Computed values

compound  system  theory  remark  result
interstitial H near the interface of pseudomorphic Si0.5Ge0.5 on Si(001)  4.1 Å into the Si from interface 1, bonded to 2 Si at charge +1, bonded to 1 Si at charge -1  HSE  one site in one model  spin-only total magnetic moment of the supercell, charge state 0 1 μ_B; minimum bond length at the H atom (H–Si bond), charge state 0 1.626 Å; IAO-based partial atomic charge on H at total charge 0 -0.11 e; Hirshfeld spin population of the most spin-polarized atom, Si, charge state 0 0.17 μ_B
gas-phase dissociation Sn(NEtMe)2 → Sn(NEtMe) + NEtMe  -  PBE0-D3(BJ)//ωB97X-D3(BJ)  not checked against measurements  bond dissociation energy (BDE) at 0 K 2.42 eV
H_i defect in amorphous In-Ga-Zn oxide, cation ratio In:Ga:Zn = 3:1:1  168-atom sample no. 6  HSE  a learned potential made the glass; the activation energy is too high, to judge by measurements  percolation threshold energy for long-range hopping above the most stable site, charge state +1 1.46 eV
gaseous [GaI3]2  name: gallium triiodide dimer  ωB97M-V//ωB97X-D3(BJ)  not checked against measurements  adiabatic ionization energy (rearranged cation) 8.52 eV; AEA with rearrangement upon electron attachment 2.68 eV